Calculations on the hexagonal Mg₂RuIn(0001) surface in P6₃/mmc, No. 194 (film 8.3 angstroms in thickness) with HSE (remark: doubtful) yield a work function of 3.36 eV.